First-principles data

compound, symmetry, system, functional, remark, result
4H-SiC, -, "Cl_{C}-N_{C} associate, 4H polytype, charge -1, spin 1/2, on the hexagonal site of C and the hexagonal site of C, about C1 symmetry, nucleus: Si with 3 C at 1.83 to 1.84 Å and 1 Cl at 2.43 Å, with the most spin", PBEsol on HSE06 geometries, the isotropic part lacks core polarization, A_iso(²⁹Si) -86.6 MHz; axial component b of the ²⁹Si hyperfine tensor (A∥ = a + 2b) -33.8 MHz
CH3CH(CH3)NH2 adsorbed on Co/Si-terminated CoSi2(110), -, -, r2SCAN+rVV10//rev-vdW-DF2, the same calculation in rev-vdW-DF2 missed its lab check, "adsorption energy ΔE_ads (exothermic negative) -1.41 eV; formation energy (gas-phase references: CH4, NH3, H2) 0.93 eV"
Nb2O5 with an amorphous structure, -, "reaction Nb-O + CH3OH → Nb-OCH3 + H-O of one molecule with one Nb-O bond, one site chosen for a low-lying transition state, bond length 3.39 Å, 5 O on the attacked Nb, 2 Nb on the leaving O at 113° and 134° to the bond, molecule alongside prior to reaction", r2SCAN+rVV10, a learned potential made the glass; other bonds change too, internuclear distance r between the attacked niobium and the leaving oxygen 3.36 Å; internuclear distance r between the attacked niobium and the oxygen of the attacking molecule 2.27 Å; O(molecule)–H(transferred) distance 1.06 Å; internuclear distance r from the migrating H to the leaving-group O 2.62 Å
Nd-doped polar orthorhombic ZrO2 (Pca2₁) with Nd on 6.25% of cation sites and charge-compensating vacancies on 1.56% of O sites, -, "biaxially strained (+2%) (111) film, single Zr30Nd2O63 SQS, coherent polarization reversal, O-crossing path through Pbcm (cation planes traversed)", HSE06 on r2SCAN+rVV10 geometries, 4f levels left out, computed E_gap (at the transition state) 4.9 eV
alpha-Al2O3, -, "C_{Al}-F_{O} associate, charge +3, C1 symmetry, atom: the defect's C, with 3 O as neighbours", r2SCAN, -, "ω_E (stiffest axis, all other atoms clamped) 1234 cm^-1; second-highest vibrational wavenumber from the single-atom partial Hessian (all other atoms frozen) 1222 cm^-1; Einstein wavenumber along the softest principal axis (all other atoms fixed) 738 cm^-1"
Ge(111) surface with each topmost Ge atom bonded to one H atom, -, "etch step (*Ge)3GeH + N2O(g) → (*Ge)2GeH-O-*Ge + N2(g) (N2O inserting O into the Ge-Ge back bond), 1.25 nm² supercell", HSE06-D3(BJ)//r2SCAN+rVV10, "its k-points omit Γ, so the gap may be too wide", "vacuum-aligned lowest unoccupied level of the product slab, free of gaseous products -3.14 eV"
hexagonal Re, P63/mmc, Mg_Re at the (0001) I2 stacking fault, r2SCAN, not checked against measurements, segregation energy at the site closest to the fault plane (negative = bound) -0.239 eV
FeF3(01-12) at its fivefold site, -, "top Fe atom (originally bonded to 5 F) carrying 2 acac (the surface has 2 F fewer), 1.33 nm² cell", r2SCAN+rVV10, a state may be metastable; crowded by its periodic images, q_Bader(Fe) 2.05 e; summed ligand Bader charge -0.93 e; displacement of the Fe atom toward the vacuum 0.33 Å; minimum Fe-surface bond length 1.92 Å; number of bonds anchoring the iron atom to the surface that remain 4
transition state of the gas-phase reaction Hf(MeCp)2(CH3)2 + SiF(OH)(OSiH3)2 → Hf(OSiF(OSiH3)2)(MeCp)2(CH3) + CH4, -, singlet path; second reactant: a molecular model of a silanol beside a fluoride; surface modeled: silica, ωB97X-D3(BJ), -, incipient H–C bond distance 1.60 Å; H–C Mayer bond order (forming bond) 0.24
rock-salt MgO, -, "B_{Mg}-N_{O} associate, charge -1, spin 1/2, about Cs symmetry, nucleus: Mg with 5 O at 2.02 to 2.15 Å, 1 N at 2.09 Å and 1 B at 2.38 Å, 2.38 Å from the atom with the most spin", PBEsol on HSE06 geometries, this charge is never the stable one; the isotropic part lacks core polarization, isotropic HFCC of magnesium-25 -8.97 MHz; ²⁵Mg axial hyperfine parameter b (A∥ = a + 2b) -0.14 MHz
bare wurtzite ZnO(10-10), -, "ordered monolayer of the carboxylic acid C13H23F3O2 (R-COOH → RCOO* + H*, R = 12,12,12-trifluorododecyl, H* on a surface anion), coverage 3.98 molecules nm⁻², 2 per surface cell", rev-vdW-DF2, this kind of calculation missed its lab check; such changes were mostly too negative, "vacuum level shift ΔE_vac on coating, excluding band bending 0.63 eV"
zinc-blende BN, -, Ar_{i}, r2SCAN, -, "Q_Bader(Ar), q = +2 0.36 e; Q_Bader(Ar), q = +1 0.02 e; Q_Bader(Ar), q = 0 -0.23 e; Q_Bader(Ar), q = -2 -0.27 e"
monoclinic Ga2O3, -, "Al_{Ga}-Zn_{Ga} associate, charge 0, spin 1/2, on the Ga site with 4 O at a mean 1.84 Å and the Ga site with 6 O at a mean 2.00 Å, about C1 symmetry, nucleus: Al with 6 O at 1.87 to 1.99 Å, part of the defect, 1.96 Å from the atom with the most spin", PBEsol on HSE06 geometries, the isotropic part lacks core polarization, isotropic component of the aluminum-27 hyperfine interaction -13.3 MHz; ²⁷Al dipolar hyperfine coupling b (A_∥ = a_iso + 2b) 0.62 MHz
cubic GaAs, -, "B_{Ga}-V_{As} associate, charge +3, C3v symmetry, local vibrational mode: the highest of 2, 2-fold degenerate", RPBE at r2SCAN's lattice, -, harmonic wavenumber for a supercell of 64 lattice sites with single-k-point sampling 631 cm^-1
gaseous ZnMe(hfac), -, name: (hexafluoroacetylacetonato)(methyl)zinc, G0W0@ωB97X-D3(BJ)//ωB97X-D3(BJ), not checked against measurements, "negative of the energy of occupied level 8 relative to vacuum, counted from the highest, degenerate levels grouped 15.4 eV; negative of the energy of occupied level 9 relative to vacuum, counted from the highest, degenerate levels grouped 15.7 eV; negative of the energy of occupied level 10 relative to vacuum, counted from the highest, degenerate levels grouped 16.2 eV; negative of the energy of occupied level 11 relative to vacuum, counted from the highest, degenerate levels grouped 16.2 eV; negative of the energy of occupied level 12 relative to vacuum, counted from the highest, degenerate levels grouped 16.6 eV; negative of the energy of occupied level 13 relative to vacuum, counted from the highest, degenerate levels grouped 17.0 eV"
Si4O5N2 on (001)-oriented Si, -, "N atom (bonded to 3 Si at 1.74 to 1.75 Å; 2.8 Å from the defect's centre; 1.4 Å into the amorphous Si4O5N2 from the interface) at a Si dangling bond (backed by three Si, a centre of the Pb family) with N in place of the Si (charge 0; 0.8 Å into the Si from the interface) in a stack", PBEsol ΔSCF on HSE06 geometries, atoms' shifts narrowly missed their lab check; one small model of the interface, "N 1s core-level shift with respect to the mean binding energy in the interior of a-Si4O5N2 without the defect 0.00 eV; initial-state term of the N 1s XPS chemical shift, measured from the mean peak position within the amorphous Si4O5N2 layer of the model without the defect 0.49 eV; final-state term in ΔE_B(N 1s), taking the interior mean of the defect-free amorphous Si4O5N2 as zero -0.49 eV"
extra B atom at an interstitial site inside free-standing monolayer InSe, -, -, rev-vdW-DF2, such values missed their lab check, charge-state transition level (+2/+1) referenced to the VBM -0.92 eV; charge-state transition level (+2/+1) under the CBM 2.38 eV; position of the +2/+1 defect transition level relative to E_vac -7.08 eV
reaction Rh(EtCp)(CO)2* → Rh(CO)2* + (EtCp)* on Rh(111) precovered with 7.6 CO per nm², -, 1.57 nm² surface supercell, harmonic transition-state theory on RPBE//rev-vdW-DF2, "only an estimate, as no saddle converged; may be too fast, as any rise to the separated fragments isn't counted", decadic logarithm of the forward rate coefficient in s⁻¹ at 200 °C -5.5; decadic logarithm of the forward rate coefficient in s⁻¹ at 300 °C -1.9; decadic logarithm of the forward rate coefficient in s⁻¹ at 400 °C 0.6
monoclinic (P21/c) ZrO2 with Mg on 6.25% of the cation sites and Mo on 6.25% of the cation sites, -, "stress-free, one quasi-random Zr28Mg2Mo2O64 cell", LDA, -, "tr(ε^S)/3 (static, relative) 21.1; ε_min^S (static, smallest principal value) 16.9; middle principal static relative permittivity at fixed strain 22.1; maximum principal static dielectric constant, strain-clamped 24.1"
polar o-phase (Pca21) Hf0.5Zr0.5O2 (111) film with 6 layers of metal ions and vacuum on both sides, -, "polar axis c, Hf and Zr in alternate planes, with 1 × (OH⁻ added on the positive face and H⁺ added on the negative face), doped with 1 Ge for Hf per 45 Å² cell, dopants in the outermost cation layer at the polarization's negative face", r2SCAN+rVV10, not checked against measurements; includes a lasting rearrangement of the host, "solution energy E_sol of Ge from rutile-type GeO2, with release of monoclinic HfO2 0.525 eV per Ge"
O vacancy close to the Ge(001)/GeO2 interface, -, "5.1 Å into the amorphous GeO2 from interface 2, total charge +1, reaction: among the atoms of Ge-H-Ge, a step that breaks Ge-H and forms O-H", r2SCAN, one path at one site in one model; not checked against measurements, reaction energy ΔE_r (E_FS − E_IS) 0.22 eV
amorphous In-Zn oxide (In:Zn = 2:1), -, "O atom (bonded to 3 In; 2.69 Å from the defect) at an O vacancy (charge +2; the missing O was bonded to 2 In and 2 Zn; nearest metals Zn at 2.1 Å, In at 2.4 Å, Zn at 2.5 Å, In at 2.7 Å and In at 3.2 Å)", r2SCAN, "not checked against measurements; a learned potential made the glass; without the cell's charged background, about 0.2 eV higher per unit of positive charge; with the core hole its sign may differ", "initial-state chemical shift of the O 1s binding energy from its mean in the defect-free film -0.09 eV; O 1s binding energy shift without final-state effects, relative to the same atom in the absence of the defect 0.64 eV"
wurtzite GaN, -, "P_{N}-V_{N} associate, N↑ − N↓ equivalent to 0 μB at q = +3 and 1 μB at q = +2", HSE06, one charge is never the lowest (negative U); such energies were too low in their lab check, vertical emission energy for radiative electron capture at charge state +3 1.79 eV; E_abs for hole photoemission to the valence band from q = +3 (vertical) 1.42 eV
RuAl, Pm-3m, "kink in the step along [1-11] on the (110) surface, unreconstructed, from the vicinal (10 7 -2) surface with kinks 12.0 Å apart and terraces 8.9 Å wide, the sort of kink that has 0.5 fewer Al atoms than the crystal and its terraces would have, mean over the Ru atoms with 10 neighbours within 3.09 Å", PBEsol, -, z − z_bulk (z along the outward normal of the vicinal surface) -0.03 Å; average change from bulk in the lengths of bonds to neighboring atoms -0.4 %; occupied d-band center relative to the Fermi level -1.87 eV
diamond cubic Si, -, "Al_{Si}-O_{i} associate, N↑ − N↓ equivalent to 1 μB at q = 0 and 0 μB at q = -1", HISS + one-dimensional multiphonon theory with HSE06 coupling, "one charge is never the lowest (negative U); from an extrapolated curve; near or past the s-wave limit, so it only shows fast capture; such values missed their lab check badly, and real capture can be far faster", "direct nonradiative multiphonon hole capture cross section at T = 300 K, initial charge state -1 6.7e-13 cm²"
cubic Ag, Fm-3m, "vacancy-mediated Al diffusion on the Ag sublattice, path: the lowest for long-range travel", PBEsol, a rival form or path lies close; this method missed its lab check, "energy barrier to migration with the cell volume changed hydrostatically by -1.5% 0.623 eV; energy barrier to migration with the cell volume changed hydrostatically by +1.5% 0.572 eV; diffusion barrier with -2% equibiaxial strain applied in the (111) plane (most favourable orientation) 0.595 eV; diffusion barrier with +2% equibiaxial strain applied in the (111) plane (most favourable orientation) 0.532 eV; migration energy at -1% strain under uniaxial stress along [100], most favorable orientation 0.580 eV; migration energy at +1% strain under uniaxial stress along [100], most favorable orientation 0.549 eV"
wurtzite Al0.75Sc0.25N with oxygen substituted on 6.25% of anion sites and a compensating cation-vacancy concentration of 2.08% of cation sites, -, "(0001) film, equibiaxial strain +3%, one SQS realization, cell contents Al35Sc12N45O3", PBEsol, the same calculation in HSE06 missed its lab check, computed E_gap (counting any defect levels) 2.9 eV
single O2 molecule in an interstitial position in amorphous 2:1 Ga-Zn oxide, -, average over sites adjacent to voids, HISS, "a learned potential made the glass; not checked against measurements, and a related check on crystals missed", charge-state transition level (0/-2) under the CBM 1.34 eV; charge-state transition level (0/-1) under the CBM 1.42 eV; charge-state transition level (-1/-2) under the CBM 1.26 eV
amorphous In-Zn-O with In:Zn = 1:5, -, "Zn atom (bonded to 4 O; 3.48 Å from the defect) at an O vacancy (charge 0; the missing O was bonded to 4 Zn; nearest metals Zn at 1.6 Å, Zn at 1.7 Å, Zn at 1.8 Å, Zn at 2.5 Å and In at 3.0 Å)", HSE06 on r2SCAN geometries, "such values missed their lab check; a learned potential made the glass; it may ionize in a larger cell; the sign means little, as η is near 1", C_Q(⁶⁷Zn) -17.8 MHz
amorphous In-Zn-O with In:Zn = 1:1, -, "In atom (bonded to 6 O; 3.49 Å from the defect) at an O vacancy (charge +2; the missing O was bonded to 2 In and 2 Zn; nearest metals In at 2.1 Å, In at 2.2 Å, Zn at 2.4 Å, Zn at 2.7 Å and Zn at 3.3 Å)", r2SCAN, "not checked against measurements; a learned potential made the glass; without the cell's charged background, about 0.2 eV higher per unit of positive charge; with the core hole its sign may differ", "initial-state chemical shift of the In 1s binding energy from its mean in the defect-free film -0.45 eV; In 1s binding energy shift without final-state effects, relative to the same atom in the absence of the defect -0.16 eV"
"TiO2-terminated tetragonal SrTiO3(001), initially clean, with 14.9 HF nm⁻² adsorbed", -, surface unit cell of 1.21 nm², r2SCAN+rVV10, "a rebuilt layer, which a real surface needn't reach", "pre-modification mean Bader charge of surface O that becomes bonded to 1 added H -1.25 e; mean Bader charge of surface O bonded to 1 added H, after modification -1.27 e; mean length of the intact back bonds to Sr, Ti before the modification (surface O bonded to 1 H of the added atoms) 2.309 Å; mean length of the intact back bonds to Sr, Ti after the modification (surface O bonded to 1 H of the added atoms) 2.539 Å"
interstitial H near the interfaces of ZrO2 over SiO2 on Si(001), -, "a-SiO2, 0.3 Å from interface 4 (bottom Si(001) face against SiO2), 1 O neighbours for q = +1, 1 Si neighbours for q = -1", TASK, one site in one model; one charge is only metastable; its depth differs with its charge; the same calculation in HSE06 missed its lab check, Fermi energy relative to the Si VBM at which charge states 0 and -1 are equally stable -0.39 eV